Calculated properties

r2SCAN (on a learned potential's structures, which DFT didn't relax again where its forces were small, with any size correction from that potential's own relaxations) run on tetragonal TaVO5 in P4/n, ion: Li, by: interstitial, directions: 3 finished: 3D migration barrier of interstitial Li = 0.60 eV